Simulation summary

Calculations on the reaction GaCl3(g) + NH2* → NH(GaCl2)* + HCl(g) (exchange with a surface group; the two bonds swap partners) at a surface In atom on otherwise H-covered InN(0001) (H on three top atoms in four, a neighbouring In bears H, 1.30 nm² cell) with rev-vdW-DF2//r²SCAN+rVV10 (remark: not checked against measurements; other bonds change too; the surface rearranged as it relaxed) yield a reaction energy with both reactants and products at infinite separation of -0.08 eV, an energy of reaction from isolated reactants to adsorbed products, before any product desorbs of -0.30 eV and a desorption energy of the volatile product of 0.22 eV.

Calculations on one impact of a neutral 50 eV Ar atom on fluorinated m-HfO$_2$($\bar{1}$11) (18.3 F/nm²) (incident along the normal, on a line that passes 1.88 Å from F 1.8 Å above the top and 1.18 Å from F 1.2 Å above the top, slab at 0 K, at the moment of the greatest force on the projectile) with HSE06 on r²SCAN geometries (remark: not checked against measurements; one trajectory, not a mean) yield a potential energy relative to the slab at rest and the projectile at infinity of 18.77 eV.

Calculations on Janus monolayer Si$_2$STe of SnS type with Si–S in the top sublayer and Si–Te in the bottom sublayer (PE phase, fully optimized cell) with r2SCAN (remark: not checked against measurements; the gap closes away from the polar form, so it's sensitive to the k-mesh) yield a relative energy E$_{rel}$ with the polar configuration as reference of 340.77 meV per 4-atom cell.

With HISS + transition-state theory with a kT/h prefactor, we obtain for a near-interface Si dangling bond with three C back-bonds at SiO$_2$/4H-SiC(11$\bar{2}$0) (0.8 Å into the 4H-SiC from interface 1, total charge 0, reaction: Si-H + HF → Si-F + H2) (remark: one path at one site in one model; an end point may not be fully relaxed; not checked against measurements) a log10(k$_f$/s⁻¹) with zero-point energy correction at 125 °C of -13.8, a log10(k$_f$/s⁻¹) with zero-point energy correction at 400 °C of -2.7, a log10 of the backward rate constant in s⁻¹, including ZPE correction, at 125 °C of -6.4 and a log10 of the backward rate constant in s⁻¹, including ZPE correction, at 400 °C of 1.7.

Calculations on an Al atom (bonded to 4 O at 1.69 to 1.82 Å; 2.8 Å from the defect's centre; 4.0 Å into the amorphous Al2O3 from the interface) at an O vacancy with added N (charge +4; spin moment 1 μB; 1.5 Å into the amorphous Al2O3 from the interface) in a stack of amorphous Al$_2$O$_3$/amorphous InGaZnO$_4$ heterostructure with PBEsol ΔSCF on HSE06 geometries (remark: atoms' shifts narrowly missed their lab check; one small model of the interface; includes a wider rearrangement of the stack; an unsure alignment; atoms move off their sites; the frozen core made Al's shifts 12% off in test molecules) yield an Al 2p binding-energy shift excluding final-state screening, vs. the same atom with no defect of 0.99 eV and a final-state relaxation contribution to the Al 2p BE shift vs. the same atom with no defect of -0.03 eV.

Calculations on Sn occupying the Al site at the (211) twin boundary in θ-CuAl$_2$ (solute concentration per unit boundary area: 1.36 nm⁻²) with r2SCAN (remark: not checked against measurements; may include another fault beside the boundary) yield a lowest segregation energy relative to the same kind of site in bulk CuAl$_2$ (negative if bound) of -0.12 eV.

With r2SCAN, we obtain for a Zn atom (bonded to 4 O at 1.96 to 2.04 Å) in a-InZnO (In:Zn = 1:2) (quenched, defect-free, sample ID 6) (remark: such values missed their lab check; a learned potential made the glass) a ⁶⁷Zn quadrupole coupling constant (C_Q) of -6.5 MHz and a quadrupolar asymmetry of 0.26.

With r²SCAN+rVV10, we obtain for the band of the bend of OH bonded to two Zn (the lower in wavenumber of 2 such; one mode per cell) at the reacting site after the step O-H* + Si(OEt)4 → O-Si(OEt)3* + EtOH on amorphous InGaZnO4 with 6.9 OH per nm² (1.2 nm² cell) (remark: not checked against measurements; one small patch, and a learned potential made the glass; the product may have lower forms) an out-of-plane IR intensity per cell of 7.7 km/mol.

Calculations on the 8-formula-unit BaTiO$_3$ perovskite supercell with 2 La substituted for Ba and 2 Sc for Ti (one SQS configuration, stress-free cell, SG Cm, axes ordered a ≤ b ≤ c (pseudocubic), single domain, 0 K, fixed strain) with PBEsol (remark: the same calculation in r2SCAN+rVV10 missed its lab check; the cell is polar, so this may be a frozen ferroelectric's response) yield a smallest eigenvalue of the static dielectric tensor of 36.5, a middle eigenvalue of the static dielectric tensor of 63.4 and a static relative permittivity ε$_r$ (maximum principal value) of 80.7.

Calculations on an O atom (bonded to 2 Al at 1.77 to 1.90 Å and 1 Ga at 1.86 Å; 0.4 Å into the amorphous Al2O3 from the interface) in a stack of amorphous Al$_2$O$_3$/amorphous InGaZn$_4$O$_7$ heterostructure with HSE06 ΔSCF (remark: atoms' shifts narrowly missed their lab check; one small model of the interface) yield an O 1s XPS peak shift towards higher binding energy from the average position inside the amorphous Al$_2$O$_3$ of 0.75 eV.

With ωB97M-V/C-PCM//B3LYP-D4, we obtain for the aqueous oxidation of the In-As bond of In(OH)2(H2O)-AsH2 (a cluster model of InAs) by Cl2 (3 further explicit waters, etchant at 1 mol/L, multistep oxidation) (remark: this method missed its lab check; no saddle was found, so a constrained structure stands in for it; includes the metal's uptake of water; the metal may hold too few waters) a G$_{rel}$(TS2) at 25 °C (As–O bond making, isolated reactants = 0) of -253.6 kJ/mol and a relative Gibbs energy of TS3 (In-As scission, 25 °C, separated reactants = 0) of -252.7 kJ/mol.

With HSE06, we obtain for Rh on Zn's site in wurtzite ZnO (space group P63mc) (charge +2, spin 1/2, about Cs symmetry, nucleus: Zn with 4 O at 1.94 to 2.00 Å, 3.4 Å from the atom with the most spin, mean of 2 alike) (remark: the isotropic part lacks core polarization) a smallest-magnitude principal value of the ⁶⁷Zn hyperfine tensor of 1.04 MHz, a ⁶⁷Zn principal hyperfine coupling constant (intermediate in magnitude) of 2.31 MHz and a largest-magnitude principal value of the ⁶⁷Zn hyperfine tensor of 5.74 MHz.

Calculations on an O vacancy holding one H (charge 0; as H on metal; the missing O was bonded to 1 In, 1 Ga and 1 Zn; nearest metals Ga at 1.8 Å, Zn at 2.2 Å, In at 2.5 Å, Zn at 3.2 Å and Ga at 3.2 Å) in amorphous indium gallium zinc oxide with an atomic ratio of In:Ga:Zn = 1:2:1 with LAK on r²SCAN geometries (remark: not checked against measurements; a learned potential made the glass; this form is never the stable one in HSE06) yield an overall ESR hyperfine broadening from In, Ga and H nuclei (standard deviation σ) of 118.6 mT, an rms EPR linewidth ΔB$_{rms}$ (whole pattern, In, Ga and H hyperfine structure, top-contributing nucleus left out) of 10.3 mT and a spin participation ratio (as a fraction of a cell of about 170 atoms) of 0.031.

Calculations on a Zn atom (with a share of the trapped electrons; neighbours O at 2.01, 2.02 and 2.04 Å; nearest metal Zn at 2.45 Å; 3.51 Å from the defect) at interstitial H (charge -1; as a hydroxyl; nearest metals Zn at 2.5 Å, Zn at 2.6 Å, Zn at 2.7 Å, Zn at 2.7 Å and Zn at 2.8 Å) in amorphous In-Zn oxide (In:Zn = 1:3) with LAK ΔSCF on r²SCAN geometries (remark: not checked against measurements; a learned potential made the glass; it may ionize in a larger cell; metals trap two of the electrons, and in HSE06 such forms are almost never as stable as charge +1; includes a lasting rearrangement of the glass; without the cell's charged background, about 0.2 eV higher per unit of positive charge) yield a Zn 2p BE shift vs. mean Zn BE of the defect-free film of 0.10 eV.

Calculations on copper diffusion by exchange with a vacancy in Al (space group Fm$\bar{3}$m, No. 225) (occupying the Al lattice site, associated with a missing Al atom) with PBEsol on r²SCAN geometries (remark: not checked against measurements) yield a migration barrier in all three dimensions of 0.59 eV, a highest transition-state energy among the impurity hops, referenced to the ground-state impurity–vacancy complex of 0.59 eV and a solute–vacancy binding energy (positive = attractive) of -0.03 eV.

Calculations on (111) cleavage through a layer of substitutional Be on Ir sites in Ir (space group Fm$\bar{3}$m, No. 225) (beryllium sheet concentration 3.91/nm², equivalent to 1 in every 4 primitive planar cells, neutral supercell, to be split at an interlayer distance of 2.22 Å, Be in the still intact crystal) with r2SCAN yield a net Bader charge of beryllium of 1.62 e, a nearest Be–Ir separation of 2.678 Å and a dilation normal to the plane of the sheet of -0.05 Å.